Computed values

compound & symmetry & case & theory & remark & result \\
\hline
gas-phase dissociative electron attachment e⁻ + Mo(tBu)F5 → Mo(tBu)F4⁻ + F & - & - & ωB97M-V//ωB97X-D3(BJ) & not checked against measurements & thermochemical threshold energy at 0 K 0.42 eV \\
polar orthorhombic (Pca21) Hf$_{0.5}$Zr$_{0.5}$O$_2$ with Yb on 12.5% of the cation sites and compensating vacancies on 3.12% of the O sites & - & σ = 0, single SQS configuration, Hf$_{14}$Zr$_{14}$Yb$_4$O$_{62}$ & r2SCAN+rVV10 & not checked against measurements & lattice constant a 5.246 Å; lattice constant b 5.070 Å; lattice constant c 5.116 Å \\
amorphous InGaZnO4 of low density (4.75 g/cm³) & - & In atom (neighbours O at 2.04, 2.09, 2.09 and 2.52 Å; H at 1.75 Å; nearest metal Zn at 3.05 Å; 1.75 Å from the defect) at an O vacancy holding two H (charge 0; as two H on metals; the missing O was bonded to 1 In, 1 Ga and 1 Zn; nearest metals Ga at 2.0 Å, Zn at 2.2 Å, In at 2.2 Å, Ga at 3.0 Å and Zn at 3.7 Å) & HSE06 on r2SCAN geometries & such values missed their lab check, which had only other elements; a learned potential made the glass & quadrupole coupling C_Q of ¹¹⁵In -299 MHz; field-gradient asymmetry η 0.60 \\
RuAl(110)/WC-type TaN(0001) CSL heterointerface (Ta-terminated TaN) with interstitial C & - & A = 1.51 nm² per solute, coincidence lattice of 6:10 surface meshes, azimuthal rotation 24.7°, TaN strained by 1.6% and -0.5% & PBEsol & the same calculation in r2SCAN missed its lab check; an idealized interface, with no sites tried inside the TaN; a lower, rearranged form isn't counted; the conductor would break within itself first & Rice-Wang change in the work of separation per solute atom (negative if embrittling) (solute on the RuAl fracture surface) 0.29 eV \\
amorphous Al$_2$O$_3$ with 7.2 OH per 100 Å² of surface & - & MoOCl4 adsorbed on a full inhibitor layer of acetylacetone (enol) (bound by Hacac + OH* → C5H7O2* + H2O; 3.6 per nm²), cell footprint 1.11 nm² & transition-state theory on HSE06-D3(BJ)//r2SCAN+rVV10 & not checked against measurements; one patch of a glass that a learned potential made; the adsorbed precursor is ionized, so this holds only at about one per cell; the slab has a lower form; with estimated vibrations & Arrhenius activation energy of molecular desorption (400 °C) 0.87 eV; log10 of the rate constant of molecular desorption in s⁻¹ (250 °C) 8.1; log10 of the rate constant of molecular desorption in s⁻¹ (400 °C) 10.1; log10 of the rate constant of molecular desorption in s⁻¹ (550 °C) 11.2 \\
surface reaction CH$_2$CH_ads → C$_2$H$_2$_ads + H_ads on single-crystal Cu(111) & - & - & r2SCAN+rVV10//rev-vdW-DF2 & the same calculation in rev-vdW-DF2 missed its lab check & activation barrier from the adsorbed reactant 0.72 eV \\
In-Ga-Zn oxide (amorphous, 3:1:2 metal atomic ratio) & - & O atom (bonded to 1 Ga and 3 Zn at 1.83 to 2.07 Å), sample 4, generated by quenching, no defect introduced & LAK on r2SCAN geometries & such values missed their lab check; a learned potential made the glass; the sign means little, as η is near 1 & quadrupole coupling C_Q of ¹⁷O 2.23 MHz \\
gaseous BF3(py)⁺ & - & doublet, in loosely held pieces, cation of: trifluoro(pyridine)boron & ωB97X-D3(BJ) & - & shortest B-F distance 1.302 Å; B-N distance 3.389 Å \\
threefold-coordinated Ge atom with one dangling bond and three O neighbours, near the interface between GeO$_2$ and Ge(001) & - & 3.7 Å into the amorphous GeO2 from interface 2, total charge 0, reaction: Ge-H + H′2 → Ge-H′ + HH′ & HSE06 & one path at one site in one model; not checked against measurements & forward barrier 3.26 eV \\
hexagonal CdSe (cadmium(II) selenide) & P6$_3$mc, No. 186 & 1/3[-1-123](11-22) slip, interplanar spacing 1.39 Å at the slip plane & r2SCAN & - & slip vector length 8.303 Å \\
bare TiN(100) & - & tris(dimethylamino)(methyl)silane adsorbed, 1.16 nm² cell & transition-state theory on r2SCAN+rVV10 & not checked against measurements & Arrhenius activation energy of molecular desorption (250 °C) 1.19 eV; log10 of the prefactor of molecular desorption in s⁻¹ (250 °C) 21.2; log10 of the rate constant of molecular desorption in s⁻¹ (150 °C) 7.0; log10 of the rate constant of molecular desorption in s⁻¹ (250 °C) 9.8; log10 of the rate constant of molecular desorption in s⁻¹ (350 °C) 11.6; log10 of the rate constant of molecular desorption in s⁻¹ (450 °C) 12.9 \\
O-covered Mo(110) (0.50 ML, threefold sites, 2×1) & - & surface Mo atom (bonded to O and 10 Mo, and to C and O of the adsorbate; 1.1 Å below the adsorbate-free surface's top heavy atom; one of 2 alike) beside reacted Mo(CO)6 (split into C5MoO5 (on Mo and O) and CO (on Mo)), θ = 0.89 nm⁻² & r2SCAN on r2SCAN+rVV10 geometries & other products may be lower & Bader charge of Mo (ground state) 0.48 e; Bader charge of Mo (with the core hole, counting its charge) 0.03 e; range of the initial-state Mo 3d5/2 shifts over the like atoms (highest less lowest) 0.15 eV \\